monoclinic hafnium(IV) oxide, Si_Hf–La_Hf complex, charge 0, spin 1/2, about C1 symmetry, nucleus: Hf with 7 O at 2.04 to 2.23 Å, 2.17 Å from the atom with the most spin / r²SCAN on HSE06 geometries (remark: a lower, rearranged state exists; the isotropic part lacks core polarization) / A_iso(¹⁷⁷Hf): -10.3 MHz / axial part (A∥ − A_iso)/2 of the ¹⁷⁷Hf hyperfine tensor: -0.52 MHz
monoclinic zirconium(IV) oxide in P21/c, Y_Zr defect, overall spin moment 1 μB when the defect charge is 0, 0 μB when it is -1 / DD-r²SCAN (remark: the same atoms are lower as another defect; the host itself traps this carrier about as well) / charge-state transition level (0/1−) referenced to the VBM: 0.93 eV / charge-state transition level (0/1−) under the CBM: 5.08 eV
alpha-aluminum(III) oxide in R-3c, Ta_i defect, charge -1, spin 1, about C1 symmetry, nucleus: O with 3 Al at 1.86 to 1.94 Å and 1 Ta at 2.14 Å, 2.14 Å from the atom with the most spin / PBEsol on HSE06 geometries (remark: this charge is never the stable one; the ground state is unsure) / ¹⁷O isotropic hyperfine coupling constant: 0.01 MHz / uniaxial hyperfine constant b of the oxygen-17 nucleus (A∥ = a + 2b): 2.98 MHz / C_Q(¹⁷O): -1.34 MHz / Voronoi atomic spin population ρ: 0.098 electrons
unsupported (10-11)-oriented slab of 6 cation layers from the P-3m1 hexagonal polymorph of La2O3, 3.9 × 3.9 × 6.1 Å cell setting, 2×1 lateral supercell, uptake of 5 H2O per 55 Å² of each surface / r²SCAN on r²SCAN+rVV10 geometries (remark: not checked against measurements; sensitive to the arrangement of H) / abs(E_vac(top face) − E_vac(bottom face)): 0.01 eV
RuAl in Pm-3m, dissolved Sb, rich limits set by the pure elements or spontaneous vacancies, ignoring other compounds / r2SCAN (remark: this method missed its lab check; may not be converged with the cell's size; this route is in doubt) / equilibrium E_a for Ru-vacancy-assisted diffusion from the ground-state site, Ru-rich: 5.84 eV / equilibrium E_a for Ru-vacancy-assisted diffusion from the ground-state site, Al-rich: 2.52 eV
amorphous In-Zn oxide (In:Zn = 1:2), O atom (bonded to 1 In and 2 Zn; to 2 In and 2 Zn without the defect; 3.00 Å from the defect) at an O vacancy holding one H (charge -1; as H on metal; the missing O was bonded to 4 Zn; nearest metals Zn at 1.7 Å, Zn at 1.7 Å, Zn at 1.9 Å, Zn at 2.3 Å and Zn at 3.2 Å) / HSE06 on r²SCAN geometries (remark: such values missed their lab check; a learned potential made the glass; it may ionize in a larger cell; metals trap two of the electrons, and in HSE06 such forms are almost never as stable as charge +1) / NQCC C_Q for ¹⁷O: -2.67 MHz
indium gallium oxide (amorphous, 3 In per 1 Ga), O atom (bonded to 4 In; 3.70 Å from the defect) at an O vacancy holding two H (charge +2; as one H on metal and a hydroxyl; the missing O was bonded to 4 In; nearest metals In at 2.2 Å, In at 2.2 Å, In at 2.2 Å, In at 2.7 Å and In at 3.8 Å) / HSE06 on r²SCAN geometries (remark: such values missed their lab check; a learned potential made the glass) / NQCC C_Q for ¹⁷O: 1.93 MHz
MoO2Br2 adsorbed on Mo(321) already carrying 16.2 B adatoms per square nanometre, periodic surface cell of 1.11 square nanometres / rev-vdW-DF2 (remark: it may split as it lands; the search may have missed a lower arrangement of the layer) / Bader net charge Q_ads: -1.24 e / change in surface work function after adsorption: 0.68 eV / highest harmonic vibrational frequency of the adsorbate: 785 cm-1
the reaction Rh(CH2CHCH2)3* + O* → Rh(CH2CHCH2)2* + CH2CHCH2O* on Rh(111) / harmonic transition-state theory on optB88-vdW//rev-vdW-DF2 (remark: the same calculation in rev-vdW-DF2 missed its lab check on barriers; a lower path, on which other bonds change too, may exist; the barrier may be far too high, as the path may not begin at the reactant's lowest pose; only an estimate, as no saddle converged) / log10 of the forward rate constant in s⁻¹ at 200 °C, per site at unit coverages: 4.9 / log10 of the forward rate constant in s⁻¹ at 300 °C, per site at unit coverages: 6.3 / log10 of the forward rate constant in s⁻¹ at 400 °C, per site at unit coverages: 7.3
ordered Hf0.5Zr0.5O2 in Pc, Sr_Hf–N_O complex, polar orthorhombic phase, Hf and Zr in alternate (001) planes, charge +1, at a 3-fold site of O, C1 symmetry, atom: the defect's N, with 2 O, 1 Zr, 1 Sr and 1 Hf as neighbours / r2SCAN / on-site IFC along the stiffest principal axis (rest of the lattice fixed): 28.2 eV/Å² / middle eigenvalue of the on-site force-constant matrix with all other atoms held fixed: 20.6 eV/Å² / self-force constant along the softest principal axis with the rest of the lattice frozen: 10.7 eV/Å²
β-trisilicon tetranitride in P63/m, v_N–Al_Si complex, 3-fold Si-coordinated N site, mean distance 1.73 Å, total magnetic moment 0 μB for q = +2 and 1 μB for q = +1 / DD-r²SCAN + one-dimensional multiphonon theory with HSE06 coupling (remark: one charge is never the lowest (negative U); such values missed their lab check badly, and real capture can be far faster) / direct non-radiative multiphonon capture cross-section for holes at 300 K, defect initially in charge state +1: 5.9e-21 cm²
adsorbed Co(CO)3(NO) splitting into adsorbed Co(CO)3 and adsorbed NO on the Si-terminated (111) facet of CoSi2, precovered with 2.7 N(CH3)2 nm⁻², periodic surface cell of 1.12 square nanometres / rev-vdW-DF2 (remark: this method missed its lab check on clean surfaces' barriers; DFT didn't follow the whole path) / intrinsic activation energy of the surface step, from the adsorbed reactant: 0.27 eV
a-InGaZnO (In:Ga:Zn = 3:1:1), Zn atom (bonded to 4 O; 2.76 Å from the defect) at interstitial H (charge -1; as a hydroxyl; nearest metals Ga at 2.5 Å, In at 2.6 Å, In at 2.7 Å, Zn at 2.8 Å and In at 2.8 Å) / r2SCAN (remark: such values missed their lab check; a learned potential made the glass; it may ionize in a larger cell; metals trap two of the electrons, and in HSE06 such forms are almost never as stable as charge +1) / zinc-67 quadrupolar coupling C_Q: -19.6 MHz / electric-field-gradient (EFG) asymmetry η: 0.09
ZrSiO4 (zirconium(IV) silicate) in I41/amd, v_O–N_O complex, charge state 0, total spin 1/2, point group approx. Cs / HSE06 (remark: this charge is never the stable one) / net unpaired spin on all nitrogen atoms combined: 0.11 electrons / net unpaired spin on all oxygen atoms combined: 0.24 electrons / net unpaired spin on all silicon atoms combined: 0.46 electrons / net unpaired spin on all zirconium atoms combined: 0.20 electrons
indium gallium oxide (amorphous, 1 In per 1 Ga), O atom (bonded to 1 In and 2 Ga; 3.42 Å from the defect) at an O vacancy (charge +2; the missing O was bonded to 1 In and 2 Ga; nearest metals Ga at 2.2 Å, Ga at 2.3 Å, In at 2.5 Å, Ga at 2.8 Å and Ga at 3.6 Å) / r2SCAN (remark: such values missed their lab check; a learned potential made the glass) / NQCC C_Q for ¹⁷O: 5.82 MHz / electric-field-gradient (EFG) asymmetry η: 0.17
Ge(100)-(2×1), with one SH and one H on each dimer, and every SH on the same side of the row, etch step (*Ge)2(*GeH)Ge(SH) + H2O(g) + H2O(g) → (*Ge)2(*GeH)Ge(OH) + H2O(g) + H2S(g) (H2O replacing SH, with a second H2O as the proton's relay), at a site where one Ge atom starts bonded to S at 2.26, Ge at 2.45, Ge at 2.46, Ge at 2.50 Å, 1.28 nm² cell / r²SCAN+rVV10 / minimum possible magnitude of the TS imaginary frequency: 441 cm-1
sphalerite (zinc monosulfide), H_i–Al_Zn complex, charge 0, C3v symmetry, local vibrational mode: the 5th highest of 5, in a phonon gap / r2SCAN (remark: its lab check passed, but had no case like this) / harmonic frequency: 229 cm-1 / harmonic vibrational wavenumber after ³²S → ³⁴S substitution of one S atom 2.58 Å from the Al of the defect: 227 cm-1
silanol-terminated SiO2 (α-cristobalite, (101) face) with 4.9 single ≡Si–OH sites per nm², C atom (in C6H17HfN2S; bonded to 3 H and C; one of 2 alike) of the adsorbed product of the step O-Hf(NEtMe)3* + H2S → O-Hf(NEtMe)2(SH)* + HNEtMe (earlier: Hf(NEtMe)4 binds at O-H and loses NEtMe as HNEtMe), coverage = 0.61/nm2 / r²SCAN+rVV10 (remark: the product may have lower forms) / d_C-H: 1.09 Å / r(C-C): 1.53 Å / vertical distance above the highest heavy atom of the adsorbate-free surface: 1.7 Å
SnS-type PbSnSSe monolayer with Sn and Se on top and Pb and S on the bottom, high-symmetry nonpolar form, relaxed lattice / LDA (remark: not checked against measurements; it has no polar well) / total energy with respect to the polar structure: 0.01 meV per 4-atom cell
Zn2SiO4 (amorphous), reaction Zn-O + HF → Zn-F + H-O of one molecule with one Zn-O bond, one typical site: 2.05 Å bond, attacked Zn with 4 O neighbors, leaving O with 1 Si and 2 Zn neighbors, angles to the bond 104° and 116° / r²SCAN on r²SCAN+rVV10 geometries (remark: the same calculation in r2SCAN+rVV10 missed its lab check on reaction energies; a learned potential made the glass; other bonds change too; the search is unsure in glasses with a metal) / net reaction energy E_rxn (reference: molecule in vacuum and empty glass matrix, negative values favorable): 0.86 eV
GaN (P63mc) with Hg on 2.78% of the Ga sites (1.2×10²¹ cm⁻³), periodic array of neutral dopants, at the undoped r2SCAN lattice, no spin-orbit coupling / LAK on r²SCAN geometries (remark: not checked against measurements; its carriers are neither clearly free nor bound; the valence band edge is ill-defined) / doping-induced valence-band-edge shift ΔE_v for the lowest split component (minority spin): -0.142 eV / lowest E_v sublevel spectral weight (minority spin): 64 % / doping-induced shift of the second-lowest level of the split valence band edge (minority spin): 0.484 eV / spectral weight of the second-lowest-energy component of the split valence band maximum in the minority-spin channel: 31 %
Si(100)-(2×1) with two Cl atoms per dimer, one at each end, S atom (in Cl2S, which has no bond to the surface; bonded to 2 Cl) of reacted SOCl2 (split into Cl2S (with no bond to the surface) and O (on Si)), coverage = 0.85/nm2 / r²SCAN ΔSCF on r²SCAN+rVV10 geometries (remark: its lab check passed, but had no case like this; other products may be lower; less sure, as electrons probably drifted into a level that the hole pulls down) / S 2p3/2 core-level binding energy (CLBE, from the surface's pre-adsorption vacuum level, aligned to one measured peak): 170.26 eV
PF* dissociation step to F* + P* on tetragonal-phase MoSi2(110), Mo/Si termination / harmonic transition-state theory on r²SCAN+rVV10//rev-vdW-DF2 (remark: the same calculation in rev-vdW-DF2 missed its lab check on barriers; the saddle is mainly another motion than the bond's breaking) / log10 of the rate constant of the forward reaction in s⁻¹ at 200 °C: 9.8 / log10 of the rate constant of the forward reaction in s⁻¹ at 300 °C: 10.3 / log10 of the rate constant of the forward reaction in s⁻¹ at 400 °C: 10.6 / log10 of the backward rate constant in site⁻¹ s⁻¹ at 300 °C and unit coverages: -1.9
a-InGaZnO (In:Ga:Zn = 3:1:2), O atom (bonded to 4 In; 2.23 Å from the defect) at interstitial H (charge -1; as a hydroxyl; nearest metals Ga at 2.3 Å, In at 2.6 Å, In at 2.8 Å, In at 2.8 Å and Ga at 3.0 Å) / r2SCAN (remark: such values missed their lab check; a learned potential made the glass; it may ionize in a larger cell; metals trap two of the electrons, and in HSE06 such forms are almost never as stable as charge +1) / NQCC C_Q for ¹⁷O: -2.44 MHz / electric-field-gradient (EFG) asymmetry η: 0.75
otherwise H-covered 4H-SiC(11-20), reaction H(g) + CH3* → CH4(g) (abstraction by a radical) at a surface Si atom, a neighbouring C bears H, 1.07 nm² cell / HSE06-D3(BJ)//r²SCAN+rVV10 (remark: r2SCAN+rVV10 missed its lab check on barriers) / activation barrier from the adsorbed state: 0.91 eV / E_TS − E(separated reactants): 0.90 eV / reverse activation barrier measured from the adsorbed final state: 1.96 eV / overall kinetic barrier for reaction and desorption (largest cumulative climb between any state and a later one): 0.91 eV
O vacancy decorated with 2 H atoms near the amorphous Al2O3/amorphous SiO2 interface, a-SiO2 side of interface 1, d = 1.7 Å / HSE06 (remark: one site in one model; a metastable level; this method missed its lab check) / E(+1/0) − E_V, with E_V of amorphous Al2O3: 1.91 eV
amorphous InGaZnO4 of low density (5.53 g/cm³), O atom (bonded to 2 In, 1 Ga and 1 Zn; 3.47 Å from the defect) at an O vacancy with one H 2.7 Å away (charge -1; as H on metal; the missing O was bonded to 2 In and 1 Zn; the metals nearest to the vacant site are Zn at 1.7 Å, In at 1.7 Å, In at 2.3 Å, Zn at 3.2 Å and In at 3.3 Å) / r2SCAN (remark: such values missed their lab check; a learned potential made the glass; metals trap two of the electrons, and in HSE06 such forms are almost never as stable as charge +1) / NQCC C_Q for ¹⁷O: -3.11 MHz / electric-field-gradient (EFG) asymmetry η: 0.84
ordered AlSb0.125As0.875 in F-43m, Au_Al defect, ordered alloy, 16e Wyckoff site, mixed As3Sb1 coordination shell, average bond length 2.49 Å / HSE06 (remark: spin-orbit coupling matters here, and is left out; less sure for a partly filled d or f shell; a charge may not be stable) / charge-state transition level (1−/2−) referenced to the VBM: 1.43 eV / charge-state transition level (1−/2−) under the CBM: 0.23 eV
reaction Ti(CH3)Cl3* → Ti(CH2)Cl3* + H* on Al-terminated γ-TiAl(110) precovered with 17.5 Al per nm², periodic surface cell of 1.37 square nanometres / optB88-vdW//rev-vdW-DF2 (remark: the same calculation in rev-vdW-DF2 missed its lab check on clean surfaces' barriers; DFT didn't follow the whole path) / transition-state level on the energy profile, with the gas-phase reactant as zero: -0.11 eV / transition-state energy relative to that on the clean surface, both referenced to the gas phase: 0.86 eV
gaseous SiPhCl3, name: trichloro(phenyl)silane / binary-encounter-Bethe (BEB) theory on Hartree-Fock orbitals with an ωB97M-V threshold (remark: this method missed its lab check) / peak electron-impact total ionization cross section (TICS): 23.1 Å²
gaseous GaMe3(py), name: trimethyl(pyridine)gallium / PBE0-D3(BJ)//ωB97X-D3(BJ) (remark: not checked against measurements) / first vertical ionization energy: 8.25 eV / AIE: 7.29 eV / electron affinity (vertical): 0.19 eV / electron affinity E(optimized neutral) − E(optimized anion): 0.63 eV / vertical detachment energy (VDE) of the anion: 0.87 eV
gaseous Ni(iPr-amd), name: (N,N'-diisopropylacetamidinato)nickel / binary-encounter-Bethe (BEB) theory on G0W0 levels//ωB97X-D3(BJ) (remark: not checked against measurements) / total electron-impact ionization cross section at 8 eV: 0.294 Å² / total electron-impact ionization cross section at 10 eV: 1.10 Å² / total electron-impact ionization cross section at 12 eV: 2.27 Å² / total electron-impact ionization cross section at 15 eV: 5.51 Å² / total electron-impact ionization cross section at 20 eV: 12.4 Å² / total electron-impact ionization cross section at 30 eV: 22.4 Å²